First-principles data

monoclinic NbWCu2Al4 intermetallic [C2, no. 5] | MACE-MPA-0 (machine-learned potential) | cell volume per atom 14.8 A^3/atom
cubic calcium tungsten indium oxide (Ca2WInO6) [Fm-3m, no. 225], at 6 GPa | TM | cell volume per atom 12.8 A^3/atom
trigonal indium gallium aluminum arsenide (In2Ga3Al3As8) [P3m1, no. 156] | HSE | cell volume per atom 24.1 A^3/atom
orthorhombic gallium aluminum arsenide (GaAl5As6) [Pmm2, no. 25] | LDA | cell volume per atom 22.4 A^3/atom
Sc2Ti2Ir3 [R-3m] | r²SCAN | cell volume per atom 17.5 A^3/atom
orthorhombic Al1 As1 Ga1 Sb1 [Pmm2, no. 25] | PET-OMat-S (machine-learned potential) | cell volume per atom 26.8 A^3/atom
hexagonal Cl1 I3 Ti1 [P63mc, no. 186] | vdW-DF | cell volume per atom 45.6 A^3/atom
monoclinic Al1 Sb1 Se1 [P21/m, no. 11] | HSE06+D3 | cell volume per atom 30.0 A^3/atom